the gas-phase ion-pair formation e⁻ + La(NH2)(NMe2)2 → La(NMe2)2⁺ + NH2⁻ + e⁻ was studied in ωB97M-V//ωB97X-D3(BJ) (remark: not checked against measurements), where its thermochemical reaction threshold ΔE(0 K) equals 7.93 eV.
Within PBE0-D3(BJ)//ωB97X-D3(BJ), the gas-phase dissociative electron attachment e⁻ + CrO2(NMe2)2 → CrO(NMe2)2 + O⁻ (remark: not checked against measurements; the double hybrid and the other functionals disagree) is found to have a thermochemical reaction threshold ΔE(0 K) of 3.32 eV.
the gas-phase ion-pair formation e⁻ + BH2(NMe2) → BH2⁻ + NMe2⁺ (rearranged) + e⁻ was studied in PBE0-D3(BJ)//ωB97X-D3(BJ) (remark: not checked against measurements; a ground state's spin is unsure), where its thermochemical reaction threshold ΔE(0 K) equals 11.00 eV.
the gas-phase dissociative ionization e⁻ + Co(CO)2(NO)(py) → Co(CO)(NO)(py) + CO⁺ + 2 e⁻ (py: pyridine) was studied in PBE0-D3(BJ)//ωB97X-D3(BJ) (remark: not checked against measurements), where its thermochemical reaction threshold ΔE(0 K) equals 15.25 eV.
Within PBE0-D3(BJ)//ωB97X-D3(BJ), the gas-phase dissociative ionization e⁻ + Co(C2Me2)(CO)2(NO) → Co(C2Me2)(CO)(NO) + CO⁺ + 2 e⁻ (C2Me2: 2-butyne) (remark: not checked against measurements) is found to have a thermochemical reaction threshold ΔE(0 K) of 14.64 eV.
the gas-phase dissociative electron attachment e⁻ + Nb(tBu)F4 → Nb(tBu)F3⁻ + F was studied in r2SCAN-D4//ωB97X-D3(BJ) (remark: not checked against measurements; a ground state's spin is unsure), where its thermochemical reaction threshold ΔE(0 K) equals 4.76 eV.
Within PBE0-D3(BJ)//ωB97X-D3(BJ), the SbCl<sub>2</sub>(py)⁺ + Cl + 2 e⁻ channel of gas-phase electron-impact ionization of SbCl<sub>3</sub>(py) (py: pyridine) (remark: not checked against measurements) is found to have a thermochemical reaction threshold ΔE(0 K) of 9.39 eV.
Within B2GP-PLYP-D3(BJ)//ωB97X-D3(BJ), the gas-phase dissociative ionization e⁻ + MoO2(NH2)(iPr-amd) → MoO2(NH2) + iPr-amd⁺ (rearranged) + 2 e⁻ (iPr-amd: N,N'-diisopropylacetamidinato) (remark: not checked against measurements) is found to have a thermochemical reaction threshold ΔE(0 K) of 9.57 eV.
Within PBE0-D3(BJ)//ωB97X-D3(BJ), the gas-phase dissociative ionization e⁻ + WO2(OtBu)2 → WO(OtBu)2⁺ + O + 2 e⁻ (remark: not checked against measurements) is found to have a thermochemical reaction threshold ΔE(0 K) of 13.63 eV.
Within B2GP-PLYP-D3(BJ)//ωB97X-D3(BJ), the gas-phase dissociative ionization e⁻ + GeH3(hmds) → GeH3⁺ + hmds + 2 e⁻ (hmds: bis(trimethylsilyl)amido) (remark: not checked against measurements) is found to have a thermochemical reaction threshold ΔE(0 K) of 11.83 eV.
Within r2SCAN-D4//ωB97X-D3(BJ), the gas-phase dissociative electron attachment e⁻ + BCl2(iPr-amd) → BCl2⁻ + iPr-amd (iPr-amd: N,N'-diisopropylacetamidinato) (remark: not checked against measurements) is found to have a thermochemical reaction threshold ΔE(0 K) of 3.90 eV.
Within B2GP-PLYP-D3(BJ)//ωB97X-D3(BJ), the gas-phase dissociative ionization e⁻ + ScEt2(NH2) → ScEt(NH2) + C2H5⁺ + 2 e⁻ (remark: not checked against measurements) is found to have a thermochemical reaction threshold ΔE(0 K) of 10.93 eV.